(001)-oriented Mo4Si5Ti2 surface in Ibam
functional: RPBE
RPBE-calculated oxygen adsorption energy ΔE_O*: -1.28 eV
RPBE-calculated carbon adsorption energy ΔE_C*: 0.94 eV
carbon adsorption energy minus oxygen adsorption energy calculated with the RPBE functional: 2.22 eV

(110)-oriented Co2SnV surface in Fm-3m
functional: RPBE
RPBE-calculated oxygen adsorption energy ΔE_O*: -1.218 eV